{"compound": "Ca2RhIr3Sn4", "space_group": "P-4m2", "system": "neutral Sn vacancy (site 2 of 3), 30-atom cell", "method": "DFT (PBEsol)", "electronic DOS in a window of about ±0.4 eV centered on the Fermi energy [states/eV per atom]": 0.481}